Simulation summary

formula	symmetry	system	theory	remark	result
Ag4Hg2SiGeS2Te6	Cm	-	HSE06	-	mean distance from Ge to its nearest neighbour 2.188 Å; mean distance from Si to its nearest neighbour 2.080 Å
tetragonal Na2FrSbS4(100) slab	I-42m	3.7 Å thick layer	r2SCAN+rVV10	-	electron affinity 3.21 eV
Co3Pt2Cu7	P2/m	-	r2SCAN+rVV10	doubtful: it includes the strain energy of another functional's geometry	energy of formation -0.02 eV/atom
orthorhombic AlNi3	Pmmn	-	r2SCAN+rVV10	-	volume 10.9 Å³/atom
tetragonal Co4RuFeSc2C2	I4/mmm	-	MACE-MPA-0 (machine-learned potential)	-	bulk modulus 170 GPa
tetragonal Ir3Nb2Mg(110) slab	P4/mmm	8.3 Å thick layer	LDA	doubtful	density of states within about 0.2 eV of the Fermi level 0.699 states/eV per atom
tetragonal Pd2Co5Fe7	P4/mmm	-	SevenNet-0 (machine-learned potential)	-	bulk modulus 117 GPa
monoclinic Al9Y2La	C2/m	-	MS-B86bl	-	density of states within about 0.4 eV of the Fermi level 0.468 states/eV per atom
TaPt8	I4/mmm	-	EAM (force field)	-	volume 15.4 Å³/atom
L21 AlCo2Ti	-	W_Al center, 1 of 8 replaced	PBEsol+DMFT	-	largest lasting moment of a d shell in the paramagnet 0.478 μB; largest instantaneous moment of a d shell 1.589 μB
Ag2ClBr	I-42d	(110) surface, 10.6 Å film	HSEsol	-	calculated smallest direct gap 2.731 eV
tetragonal Zn4PtLa5	P4/mmm	-	HSE03	-	calculated band gap 0.00 eV
orthorhombic Mo2TaTi	Cmcm	-	HSE12	-	calculated band gap 0.00 eV
monoclinic PdPtSeS3	Cm	-	rev-vdW-DF2	-	energy of formation -0.35 eV/atom
orthorhombic ZnIr3(100) slab	Imm2	4.1 Å thick layer	PBEsol	-	density of states within about 0.2 eV of the Fermi level 1.434 states/eV per atom
orthorhombic GaAl4Sb3Se3	Pmm2	-	PBEsol	-	hole mass (harmonic mean over directions) 0.211 m_e; energy of mixing from Al5Sb3Se3 and Ga5Sb3Se3 in the Pmm2 structure -22.20 meV/atom
tetragonal NbZr2	P4/nmm	V_Nb^× center, calculated in a cell of 24 atoms	r2SCAN+SOC	-	density of states within about 0.4 eV of the Fermi level 1.333 states/eV per atom
Au13Ag3	Amm2	neutral Au vacancy (site 1 of 7), 32-atom cell	HSE06	-	density of states within about 0.4 eV of the Fermi level 0.227 states/eV per atom
Sc3Pd2Zn3	P-62m	(10-10) surface, 17.9 Å film	HSE06	-	density of states within about 0.2 eV of the Fermi level 0.573 states/eV per atom
monoclinic Zn2CdMgSe4	Cm	P_Se center (next to 1 Cd, 1 Mg and 2 Zn), 1 of 16 replaced	r2SCAN	-	substitution energy 2.50 eV
LaAu4Sb	F-43m	neutral B interstitial, 24-atom cell	r2SCAN	-	largest shift of a host atom 0.501 Å
WCo2Ni	I-4m2	(100) surface, 3.5 Å film	PBEsol+SOC	doubtful	work function 4.80 eV
orthorhombic Cu2Mg5Ca	Immm	-	r2SCAN	-	lattice constant a 4.103 Å; lattice constant b 8.200 Å; lattice constant c 10.23 Å; density 2.784 g/cm³; mean distance to the nearest neighbour 2.741 Å; shortest distance between two atoms 2.657 Å
cubic SnTi3	Pm-3m	-	optB88-vdW	-	density of states within about 0.4 eV of the Fermi level 1.513 states/eV per atom